Simulation summary

crystal; symmetry; case; functional; remark; result
alpha-Al2O3; R-3c, rhombohedral; Os replacing Al (Os_Al), lowest-energy structure taken separately for each charge; DFT-r2SCAN; not checked against measurements; "relaxation volume (charge +1, Fermi level at the valence band top) 7.5 Å³; relaxation volume (charge +1, Fermi level at the conduction band bottom) 15.5 Å³"
pristine Mo(110); -; O atom (bonded to H and Si, and to Mo of the surface) of intact adsorbed SiMe3(OH), areal coverage of 0.89 per square nanometer; r2SCAN+rVV10; -; "bond length O-H 0.97 Å; bond length O-Si 1.71 Å; bond length O-Mo (to the surface) 2.23 Å; height above the adsorbate-free surface's top heavy atom 2.3 Å"
free-standing (101) slab of tetragonal (P42/nmc) ZrO2 with 6 cation layers; -; indexed with a = 3.6 Å, b = 3.6 Å, c = 5.2 Å, no adsorbates, Mg-doped in the second cation layer, 1 Mg on Zr sites and 1 O vacancy per 45 Å² cell; PBEsol on r2SCAN+rVV10 geometries; not checked against measurements; "solution energy (taking up rock-salt MgO and giving off monoclinic ZrO2) 0.142 eV per Mg; change on doping in the vacuum-level step (face near the dopants minus far face) -0.89 eV"
WOCl4* on Si-terminated tetragonal WSi2(112) with H* preadsorbed at 7.2 nm⁻²; -; surface cell area 1.24 nm²; rev-vdW-DF2; the layer rearranges into a higher form than its reference, and a lower one may exist; "net Bader charge on the adsorbate -1.50 e; work function change on adsorption 0.76 eV; highest harmonic wavenumber of the adsorbate 707 cm-1"
Zn2SnO4 (P4122) with Ta on 25% of the Sn sites (3.1×10²¹ cm⁻³); -; periodic array of neutral dopants, at the undoped r2SCAN lattice, no spin-orbit coupling; HSE06 on r2SCAN geometries; "not checked against measurements; the Fermi level is uncertain"; Fermi level above the conduction band edge 1.809 eV
AlN(10-10) with one NH2 adsorbed at each top-layer Al site and one H at each top-layer N site; -; "surface N atom (bonded to 2 H and Al, and to Si of the adsorbate; donating an H bond to N; 0.2 Å above the adsorbate-free surface's top heavy atom; one of 2 alike) beside intact adsorbed SiH2Cl2, areal coverage of 1.08 per square nanometer"; r2SCAN on r2SCAN+rVV10 geometries; partly dissociated, with a bond stretched by over 18%; "Bader charge of N (ground state) -1.68 e; Bader charge of N (with the core hole, counting its charge) -1.47 e; range of the initial-state N 1s shifts over the like atoms (highest less lowest) 0.05 eV"
polar Pca2₁ phase of ZrO2 with 6.25 cat.% La and compensating vacancies on 1.56% of O sites; -; (111) layer biaxially strained by +2%, one Zr30La2O63 quasirandom cell, no configurational averaging; HSE06 on r2SCAN+rVV10 geometries; not checked against measurements; calculated band gap (counting any defect levels) 4.94 eV
ferroelectric orthorhombic HfO2; -; Al replacing Hf (Al_Hf), total magnetization (μB): 2 for q = +1, 1 for q = 0; DFT-r2SCAN; "the same atoms are lower as another defect; one charge would lose its carrier to a band; from an extrapolated curve; such barriers missed their lab check, and real ones can be far lower"; "classical capture barrier from the configuration-coordinate curves (hole capture at charge 0) 0.27 eV; Marcus capture barrier (hole capture at charge 0) 0.29 eV"
orthorhombic Hf0.5Zr0.5O2(100) film on an amorphous SiO2 substrate; -; "added Al atom (bonded to 5 O at 1.77 to 2.02 Å; 1.5 Å into the orthorhombic Hf0.5Zr0.5O2 from the interface) at an O vacancy with 2 Al in place of Hf and Zr beside it (charge +2; 1.2 Å into the orthorhombic Hf0.5Zr0.5O2 from the interface) in a stack"; DFT-HSE06; "one small model of the interface; the alloy is an ordered stand-in"; intrinsic-atomic-orbital (IAO) charge of Al (ground state) 1.25 e
CH2CH2OH on Ru(0001) at an initial Cp coverage of 1.9 nm⁻²; -; surface cell area 1.59 nm²; RPBE//rev-vdW-DF2; "the same calculation in rev-vdW-DF2 missed its lab check on clean surfaces; the clean surface's cell may differ in width"; change in adsorption energy from the clean surface (positive if weaker) 0.33 eV
β-phase Si3N4 (0001) surface with areal densities of 6.0 NH2/nm² and 6.0 NH/nm²; -; band of the antisymmetric N-C stretch of CH3 bonded to N (one mode per cell) at the reacting site after the step N-Hf(NH2)(NMe2)2* + NH3 → N-Hf(NH2)2(NMe2)* + HNMe2 (earlier: Hf(NMe2)4 binds at N-H and loses NMe2 as HNMe2, then NH3 replaces the grafted group's NMe2 with NH2, releasing HNMe2), cell area 1.5 nm²; r2SCAN+rVV10; "not checked against measurements; the product may have lower forms"; infrared intensity (per cell, field normal to the surface) 0.1 km/mol
an O vacancy holding one H in amorphous In-W-Zn oxide (In:W:Zn = 3:1:2); -; charge +1, with H bonded to In at 1.79 Å, In at 2.16 Å, and 2.71 Å from the nearest O; DFT-r2SCAN; "a learned potential made the glass; this method's wavenumbers just missed their lab check"; "highest harmonic wavenumber of H 1550 cm-1; Bader charge of H -0.42 e"
near-interfacial aluminum vacancy in the Al2O3/Al0.25Ga0.75N(0001) system; -; interface 2: N-polar Al0.25Ga0.75N(000-1) against Al2O3, site 4.1 Å into Al0.25Ga0.75N with 4 N neighbours; DFT-HSE06; "one site in one model; this method missed its lab check"; "vertical level above valence band of Al0.25Ga0.75N (charge -1 to -2) 2.68 eV; relaxation energy after the vertical transition (charge -1 to -2) 0.69 eV; vertical level above valence band of Al0.25Ga0.75N (charge -2 to -1) 1.37 eV; relaxation energy after the vertical transition (charge -2 to -1) 0.62 eV; mass-weighted displacement ΔQ between the charge states (-1/-2) 1.9 amu^½ Å"
ZnInGaO4; R3m; Ba on Ga's site; DFT-HSE06; -; "distance from the Ba atom to its nearest neighbour, O (charge +1) 2.32 Å; displacement of the Ba atom from the lattice site (charge +1) 0.36 Å"
pristine Al(111); -; "N atom (in N2, which has no bond to the surface; bonded to N; one of 2 alike) of reacted N2O (split into N2 (with no bond to the surface) and O (on Al)), areal coverage of 0.91 per square nanometer"; PBEsol ΔSCF on r2SCAN+rVV10 geometries; "its lab check passed, but had no case like this; other products may be lower; a charge-transfer final state, so the main line may lie higher"; core-level N 1s binding energy (from the Fermi level, calibrated to one measured line) 400.49 eV
CH3* dissociation to CH2* and H* on the Rh(211) surface at a precoverage of 7.5 CH3 nm⁻²; -; surface cell area 1.07 nm²; RPBE//rev-vdW-DF2; the layer rearranges into a higher form than its reference, and a lower one may exist; "activation barrier from the adsorbed reactant 0.44 eV; energy of the transition state less that on the clean surface, both relative to the gas 1.50 eV"
TiC; Fm-3m, cubic; Ir replacing Ti (Ir_Ti), rich limits from the elemental reference phases or the onset of spontaneous vacancy formation, neglecting secondary compound phases; PBEsol on r2SCAN geometries; not checked against measurements; "solution energy (Ti-rich, Ir from bulk Ir) 2.42 eV; solution energy (C-rich, Ir from bulk Ir) 1.75 eV"
amorphous In-Ga-Zn oxide (In:Ga:Zn = 2:1:1); -; "In atom (neighbours O at 2.02, 2.07, 2.08 and 2.27 Å; H at 2.44 Å; nearest metal Zn at 2.97 Å; 2.26 Å from the defect) at an O vacancy with one H 2.0 Å away (charge 0; as H on metal; the missing O was bonded to 1 In, 1 Ga and 1 Zn; the metals nearest to the vacant site are Ga at 1.7 Å, In at 2.3 Å, Zn at 2.6 Å, Zn at 2.9 Å and Ga at 3.4 Å)"; DFT-r2SCAN; "a learned potential made the glass; this form is never the stable one in HSE06"; "net s spin on the atom (in its PAW sphere) 0.003 electrons; net p spin on the atom (in its PAW sphere) 0.012 electrons; net d spin on the atom (in its PAW sphere) 0.009 electrons"
•N≡Si2Ga dangling bond with an added H, near the interface of Si3N4 on polar-face Al0.25Ga0.75N; -; 1.3 Å inside a-Si3N4, from interface 1, the metal face (0001) of Al0.25Ga0.75N against Si3N4; DFT-HSE06; "one site in one model; a lower structure may be missing; not checked against measurements"; passivation reaction energy (negative if exothermic) exchanging atoms with H2 molecules (Fermi level at mid-gap of Al0.25Ga0.75N) -1.62 eV
Q³ α-cristobalite SiO2(101) surface (4.9 SiOH nm⁻²); -; band of the symmetric C-H stretch of CH3 bonded to O (3 modes per cell) at the reacting site before the step O-Hf(OMe)3* → O-HfH(OMe)2* + H2C=O (earlier: Hf(OMe)4 monomer binds at O-H and loses OMe as MeOH), cell area 1.6 nm²; DFT-PBEsol; such values missed their lab check in r2SCAN+rVV10; harmonic wavenumber (intensity-weighted mean) 2913 cm-1
interstitial fluorine in amorphous indium zinc oxide (In:Zn = 1:5); -; site average; DFT-r2SCAN; "a learned potential made the glass; not checked against measurements; a lower hop is often missed; one hop doesn't show how mobile it is"; lowest single-hop barrier (charge -1, F moves to another place) 0.93 eV
the aqueous equilibrium [Co(C3H4N2)2(H2O)4]²⁺ ⇌ [Co(C3H4N2)2(OH)(H2O)3]⁺ + H⁺; -; ligand, in any protonation state: pyrazole; ωB97M-V/SMD//B3LYP-D4 with 12 explicit outer waters; "this method missed its lab check; the method's mean absolute error on like measurements is 1.6 log units"; "pKa at 25 °C 10.5; standard Gibbs energy of reaction at 25 °C 59.9 kJ/mol"
intermediate of the gas-phase ligand exchange Rh(EtCp)(cod) + AlH3 → RhH(cod) + AlH2(EtCp); -; "singlet, with both the old and the new bonds; cod: 1,5-cyclooctadiene"; PW6B95-D3(BJ)//ωB97X-D3(BJ); not checked against measurements; enthalpy at 298 K relative to the separated reactants -61.6 kJ/mol
reaction NH2* → NH* + H* on Ru/Si-terminated CsCl-type RuSi(110) precovered with 14.4 Si per nm²; -; surface cell area 0.97 nm²; RPBE//rev-vdW-DF2; "not checked against measurements; the surface itself rearranges"; reaction energy (each species adsorbed separately) -0.09 eV
bulk MgF2; P42/mnm; etch reaction MgF2(s) + H(Me2amd)(g) → MgF(Me2amd)(g) + HF(g) (Me2amd = N,N'-dimethylacetamidinate); r2SCAN+rVV10; -; overall reaction energy per atom removed 4.29 eV
Si; -; Ga–Ga defect pair (Ga_Si–Ga_Si), total magnetization (μB): 1 for q = -1, 0 for q = -2; HISS; the pair isn't bound at some charges; "mass-weighted displacement ΔQ between the charge states (-1/-2) 1.75 amu^½ Å; largest displacement of an atom between the charge states (-1/-2) 0.12 Å"
the reaction SiFI3* → SiFI2* + I* on Si-terminated HfSi(210) (axes b < c < a); -; -; harmonic transition-state theory on rev-vdW-DF2; "this method missed its lab check on barriers; it probably has a faster way to split; no saddle, as the path falls straight to the products"; "log10 of the backward rate constant in s⁻¹ (300 °C, per site at unit coverages) 5.2; log10 of the reaction probability per collision from the gas (300 °C) 0.0"
antipolar orthorhombic Pbca ZrO2 with an yttrium cation fraction of 12.5% and a compensating oxygen-vacancy concentration of 3.12% of O sites; -; Zr28Y4O62 SQS supercell, one configuration, matched to the polar phase's (111) plane at 0% biaxial strain, own lowest-energy orientation; DFT-r2SCAN; not checked against measurements; "shortest edge of the pseudocubic cell 5.098 Å; middle edge of the pseudocubic cell 5.166 Å; longest edge of the pseudocubic cell 5.268 Å"
O vacancy near the interface of HfO2/SiO2 on Si(110); -; within the amorphous SiO2 layer adjoining the upper (110) silicon surface, at a distance of 0.8 Å from interface 1, 2 Si in the site's first shell; TASK; "one site in one model; one charge is only metastable; the same calculation in HSE06 missed its lab check"; "transition level above valence band of Si (+2/+1) -0.34 eV; transition level above valence band of Si (+1/0) -0.44 eV"
extra H atom at an interstitial site near the amorphous HfO2/amorphous In2O3 interface; -; d = 3.2 Å from interface 1 into a-In2O3, bonding: 1 O (q = +1), 1 In (q = -1), EF = VBM of a-In2O3, reference: molecular H2; HISS; "one site in one model; not checked against measurements"; formation energy (charge +1) -3.97 eV
adsorbed MoO2Cl2 on a hydroxylated monoclinic ZrO2(-111) slab with 2.3 terminal OH, 2.3 bridging OH and 2.3 H2O per square nanometre; -; molecular adsorption, coverage 0.75 nm⁻²; r2SCAN+rVV10; a bond of the surface opens; "net Bader charge on the adsorbate -0.29 e; vacuum level shift on adsorption 0.57 eV"
clean rutile SnO2(110); -; ordered monolayer of the carboxylic acid C12H24O3 (R-COOH → RCOO* + H*, R = 11-hydroxyundecyl, H* on a surface anion), 4.66 molecules/nm², 2 per cell; optB88-vdW on rev-vdW-DF2 geometries; "not checked against measurements; sensitive to the slab's thickness; not every molecule is bonded to the surface; protons moved, so the layer isn't quite the equation's product"; reaction energy per molecule (from the uncoated surface and the gas, negative if favourable) -3.29 eV